{"formula": "gaseous SnMeEt", "case": "name: ethyl(methyl)tin", "xc": "binary-encounter-Bethe (BEB) theory on Hartree-Fock orbitals with an ωB97M-V threshold", "remark": "this method missed its lab check", "peak electron-impact total ionization cross section (TICS) [Å²]": 13.4}
{"formula": "gaseous Ta(NEt)I3", "case": "name: (ethylimido)triiodotantalum", "xc": "binary-encounter-Bethe (BEB) theory on G0W0 levels//ωB97X-D3(BJ)", "remark": "not checked against measurements", "peak electron-impact total ionization cross section (TICS) [Å²]": 29.2, "incident electron energy at maximum ionization cross section [eV]": 60}
{"formula": "gaseous CHBr2", "case": "name: dibromomethyl radical", "xc": "binary-encounter-Bethe (BEB) theory on G0W0 levels//ωB97X-D3(BJ)", "remark": "this method missed its lab check", "peak electron-impact total ionization cross section (TICS) [Å²]": 10.9}
{"formula": "gaseous Zr(NH2)4", "case": "name: tetraamidozirconium", "xc": "binary-encounter-Bethe (BEB) theory on G0W0 levels//ωB97X-D3(BJ)", "remark": "not checked against measurements", "peak electron-impact total ionization cross section (TICS) [Å²]": 17.2, "incident electron energy at maximum ionization cross section [eV]": 74}
{"formula": "gaseous Sn(dmae)2", "case": "name: bis(2-dimethylaminoethoxo)tin", "xc": "binary-encounter-Bethe (BEB) theory on Hartree-Fock orbitals with an ωB97M-V threshold", "remark": "this method missed its lab check", "peak electron-impact total ionization cross section (TICS) [Å²]": 31.8}
{"formula": "gaseous BH(NMe2)2", "case": "name: bis(dimethylamino)borane", "xc": "binary-encounter-Bethe (BEB) theory on Hartree-Fock orbitals with an ωB97M-V threshold", "remark": "this method missed its lab check", "peak electron-impact total ionization cross section (TICS) [Å²]": 17.5}
{"formula": "gaseous AlF3(CO)", "case": "name: carbonyltrifluoroaluminium", "xc": "binary-encounter-Bethe (BEB) theory on Hartree-Fock orbitals with an ωB97M-V threshold", "remark": "this method missed its lab check; its ionization threshold is unsure", "peak electron-impact total ionization cross section (TICS) [Å²]": 7.18}
{"formula": "gaseous ZnMe(OSiMe3)", "case": "name: methyl(trimethylsiloxo)zinc", "xc": "binary-encounter-Bethe (BEB) theory on Hartree-Fock orbitals with an ωB97M-V threshold", "remark": "this method missed its lab check", "peak electron-impact total ionization cross section (TICS) [Å²]": 19.1}
{"formula": "gaseous ZrI3", "case": "name: zirconium triiodide", "xc": "binary-encounter-Bethe (BEB) theory on G0W0 levels//ωB97X-D3(BJ)", "remark": "not checked against measurements", "peak electron-impact total ionization cross section (TICS) [Å²]": 21.5, "incident electron energy at maximum ionization cross section [eV]": 54}
{"formula": "gaseous Mg(NMe2)", "case": "name: (dimethylamido)magnesium", "xc": "binary-encounter-Bethe (BEB) theory on G0W0 levels//ωB97X-D3(BJ)", "remark": "this method missed its lab check", "peak electron-impact total ionization cross section (TICS) [Å²]": 12.8}
{"formula": "gaseous SnOF", "case": "name: fluorooxotin", "xc": "binary-encounter-Bethe (BEB) theory on G0W0 levels//ωB97X-D3(BJ)", "remark": "this method missed its lab check", "peak electron-impact total ionization cross section (TICS) [Å²]": 6.37}
{"formula": "gaseous As(CF3)3", "case": "name: tris(trifluoromethyl)arsine", "xc": "binary-encounter-Bethe (BEB) theory on G0W0 levels//ωB97X-D3(BJ)", "remark": "this method missed its lab check", "peak electron-impact total ionization cross section (TICS) [Å²]": 17.6}